Computed values

When NaLuO2 in R3m (on the lattice of NaScO2) is calculated with HLE17, the theoretical E<sub>g</sub> is 6.0 eV.